Calculated properties

Calculations on BiAuSc₂O₆ (bismuth gold scandium oxide) (C2/m) with r²SCAN+rVV10 yield a formation energy of -2.36 eV per atom.
Calculations on MgCd2FeSn2O8 (C2) with r²SCAN+U yield a formation energy of -1.89 eV per atom.
Calculations on WSbO₅ (Cc) with r²SCAN+rVV10 yield a magnetic moment of 0.00 μB per atom.
Calculations on Co2Pd3 (R-3m) with r2SCAN yield a shear modulus of 69 GPa and a Young's modulus of 182 GPa.
With r²SCANh, we obtain for La4Y2O9 (C2/m) a volume of 15.9 Å³ per atom.
With HSE06, we obtain for Na₇TaO₆ (sodium tantalum oxide) (R3) a calculated band gap of 4.36 eV.
Calculations on MgCo₂O₃ (magnesium cobalt oxide) (Cmc2₁) with r²SCAN+U yield a density of 4.41 g/cm³ and an energy above competing phases of 44 meV/atom.
Calculations on HfSe₆(P₂Se₆) (P1) with r²SCAN+rVV10 yield a density of 4.44 g/cm³ and a cohesive energy of 3.40 eV/atom.
With r2SCAN, we obtain for BeGe2Sb2 (C2/m) a formation energy of 0.02 eV per atom.
With r2SCAN, we obtain for RbKAgO(NO₃) (Pca2₁) a formation energy of -0.93 eV per atom.
With r²SCAN+U, we obtain for CuNiHfO₄ (copper nickel hafnium oxide) (P1) a largest atomic moment of 1.68 μB, a magnetisation of 0.00 T and a lead of parallel spins over the best other order of -40 meV per magnetic atom.
Calculations on PtIn₂Te₅ (platinum indium telluride) (R3̄m) with r²SCAN+rVV10 yield a formation energy of -0.38 eV per atom.
Calculations on MgNiFeSnSe4 (Pmmm) with r²SCAN+rVV10 yield a formation energy of -0.57 eV per atom.
With r2SCAN, we obtain for the (110) face of MnNi₂ intermetallic (I4/mmm) a work function of 4.52 eV.
Calculations on Li2CuScN2 (P-4m2) with PBEsol yield a volume of 10.2 Å³ per atom.
With r²SCAN+U, we obtain for Fe2Ti8O19 (Amm2) a density of 4.16 g/cm³ and an energy above competing phases of 67 meV/atom.
Calculations on NbVO₄F₂ (P3) with r²SCAN+rVV10 yield a density of 4.11 g/cm³, an energy above competing phases of 36 meV/atom and a cohesive energy of 5.98 eV/atom.
With r2SCAN, we obtain for Sr4Ca4Ti3Ge5O24 (I41/a) a formation energy of -2.85 eV per atom.
Calculations on YCrMoN₄ (yttrium chromium molybdenum nitride) (Pmmn) with r2SCAN yield a formation energy of -0.92 eV per atom.
Calculations on α-Bi2O3 (P21/c) with r2SCAN yield a density of 9.53 g/cm³ and a cohesive energy of 3.83 eV/atom. In the lab, it shows a density of 9.39 g/cm³ (α) and a cohesive energy of 3.573 eV per atom (monoclinic, 0 K).
With r²SCAN+U, we obtain for NiPd2O3 (Pm) a formation energy of -0.76 eV per atom.
Calculations on NdMo₂O₇ (neodymium molybdenum oxide) (Cmcm) with r2SCAN yield a formation energy of -2.54 eV per atom.
With r2SCAN, we obtain for VCr₄Sb₅ (vanadium chromium antimonide) (P6₃/mmc) a magnetic moment of 0.00 μB per atom.
With a study of an altermagnet's splitting in HSE06 (with r²SCAN+U's k-mesh correction), we obtain for NdCrO3 (Pnma) (remark: from a coarse k-mesh) a mean altermagnetic splitting in HSE06 of 0.018 eV.
With r2SCAN, we obtain for AgGaS₂ (silver gallium sulfide) (P2₁/c) a shear modulus of 19 GPa and a Young's modulus of 49 GPa. In the lab, AgGaS2 (I-42d) shows a shear modulus of 19 GPa and a Young's modulus of 52 GPa.
Calculations on ErCrCoSi2 (P4/mmm) with r2SCAN yield a shear modulus of 89 GPa and a Young's modulus of 217 GPa.
Calculations on the (311) face of ScZrFe₄ intermetallic (F4̄3m) with r2SCAN yield a surface energy of 2.26 J/m².
With r²SCAN+rVV10, we obtain for NaZnBi (P63mc) a formation energy of -0.28 eV per atom.
Calculations on Cr8Ga4CN3 (P63/mmc) with r2SCAN yield a formation energy of -0.38 eV per atom.
With r²SCAN+rVV10, we obtain for MgSnSb₂ (magnesium tin antimonide) (R3m) a magnetic moment of 0.00 μB per atom.
With r2SCAN, we obtain for CaMn₃O₄ (calcium manganese oxide) (P2₁2₁2) a density of 4.72 g/cm³ and a cohesive energy of 5.05 eV/atom.
With r2SCAN, we obtain for Rb₂K₂ZrPo₄ (Pnma) a volume of 46.5 Å³ per atom.